According to DFT (r2SCAN), a nitrogen–aluminum defect pair (N(O)–Al(Sc)) in bixbyite scandium oxide (charge 0, C1 symmetry, atom: the defect's N, with 1 Al, 3 Sc and 2 O as neighbours) has a single-atom (Einstein) wavenumber (stiffest axis, with all other atoms held) of 568 cm-1, a single-atom (Einstein) wavenumber (middle axis, with all other atoms held) of 430 cm-1 and a single-atom (Einstein) wavenumber (softest axis, with all other atoms held) of 409 cm-1.